DFT results

compound, symmetry, system, theory, remark, result
In4La2Ba6O15, "Cc, no. 9", -, DFT (r2SCAN), -, E_form -2.6 eV atom⁻¹
LaAl3Ge3, R-3, -, DFT (r2SCAN), -, shear modulus μ 42 GPa; elastic modulus 103 GPa
Ga2Ni3Zr, "P-3m1, no. 164", -, DFT (r2SCAN), -, volumetric mass density 8.24 g/cm³; signed distance to the hull of all other phases (positive above) 52 meV per atom; cohesive energy Ec 4.69 eV atom⁻¹; total DOS at the Fermi energy 0.54 per eV per atom
Rh2Ti, "Pnma, no. 62", -, DFT (r2SCAN), -, E_form -0.8 eV atom⁻¹
WTiB2, "Amm2, no. 38", -, DFT (r2SCAN), -, volume 10 Å3/atom
GdCrO3, Pnma, -, "r2SCAN+U+rVV10, without spin-orbit coupling, at 300 K", -, electron density-of-states effective mass 4.81 mₑ; hole density-of-states effective mass 7.28 mₑ
Mn2SrAs2, "I4/mmm, no. 139", -, DFT (r2SCAN), -, volumetric mass density 5.28 g/cm³; signed distance to the hull of all other phases (positive above) -117 meV per atom; cohesive energy Ec 3.72 eV atom⁻¹
BiAu2Ca2, "P4/mbm, no. 127", (201) facet, r2SCAN+rVV10, -, work function Φ 3.5 eV
Nd2(C4H4O4)2(C2O4)·2H2O, "P-1, no. 2", -, r2SCAN+rVV10, -, volumetric mass density 2.90 g/cm³; signed distance to the hull of all other phases (positive above) 89 meV per atom
Sc11Ga20RuO48, P1, -, DFT (r2SCAN), -, volume 11 Å3/atom
Dy2SeS, "R3m, no. 160", -, DFT (r2SCAN), -, volumetric mass density 8.08 g/cm³; signed distance to the hull of all other phases (positive above) -7 meV per atom; total DOS at the Fermi energy 0.13 per eV per atom
SnLa3O6, "R-3, no. 148", Ga substitutional on Sn (Ga_Sn), "the study of a defect (r2SCAN, against HSE06's band edges)", -, defect formation enthalpy at mid-gap EF under the growth conditions most favourable to the defect 0.19 eV
CuZn2InSe4, I-42m, (102) surface, the study of adsorption in HSE06 (starting from r2SCAN's structures), -, CO adsorption energy (HSE06) -0.51 eV
NbZr3C2N2, "R-3m, no. 166", -, DFT (r2SCAN), -, volume 12 Å3/atom
ZrGeSb, "P4/nmm, no. 129", "neutral Zr vacancy (V_Zr), Zr-rich growth conditions", DFT-PBEsol, -, E_form 4.1 eV
SnPb4TeS4, "R3m, no. 160", -, r2SCAN+rVV10, -, volumetric mass density 7.34 g/cm³; signed distance to the hull of all other phases (positive above) 28 meV per atom; cohesive energy Ec 3.65 eV atom⁻¹
InCe2O2, "I4/mmm, no. 139", -, DFT (r2SCAN), -, net magnetization 0.0 μ_B/atom
Th4Ce3O14, "C2/m, no. 12", -, "derived from HSE06, and from the study of self-trapping (r2SCAN, with the carrier's self-interaction removed)", -, calculated band gap minus the self-trapped hole level depth 2.59 eV
Mg3In2Se6, R-3m, -, G0W0 with spin-orbit coupling, -, calculated band-gap energy 2.0 eV
Mg2Rh3Zn, Cmmm, (110) surface, DFT (r2SCAN), -, surface energy σ 1.9 J m⁻²
Sr3CaAg4, Pm, -, DFT (r2SCAN), -, E_form -0.3 eV atom⁻¹
ScSb15O24, "Pm, no. 6", -, DFT (r2SCAN), -, E_form -1.5 eV atom⁻¹
Ga3O3N, "R-3m, no. 166", -, DFT (r2SCAN), -, shear modulus μ 110 GPa; elastic modulus 281 GPa
Ca3ZnZr4(AsO4)8, I-42m, -, B3LYP, -, volume 12 Å3/atom
AlZn2CuSe4, "I-4, no. 82", (110) facet, DFT (r2SCAN), may be polar, surface energy σ 0.5 J m⁻²
Al4PdBa, "Pmma, no. 51", -, DFT (r2SCAN), -, volume 22 Å3/atom
barium thiocyanate, "C2/c, no. 15", -, evGW0 from r2SCAN, -, minimum direct band gap (evGW0) 6.92 eV
Rb16K7MgRh8Cl48, Cm, -, HSEsol, the magnetic order is undecided, largest local moment 0.71 μB; magnetisation μ0M 0.00 T
barium metatantalate, "P-31m, no. 162", -, hybrid DFT (HSE06), -, net magnetization 0.0 μ_B/atom
Hf11N12, "P-1, no. 2", -, r2SCAN+rVV10, -, net magnetization 0.0 μ_B/atom
Ti5P3, Pnma, interstitial F, DFT (r2SCAN), -, binding energy of a single interstitial F atom 2.02 eV; volume change on inserting one F atom 15.4 Å³; change in total magnetization of the cell upon insertion of one F atom 0.00 μB
Rh2BaP2, "I4/mmm, no. 139", (001) facet, "RPA, on RPBE's structures", -, ΔE_ads of CO at the RPA level -0.28 eV